Calculated properties

With r2SCAN, we obtain for Zn3HgS2Se2 in Pmm2, orthorhombic an average volume per atom of 22.6 Å³/atom.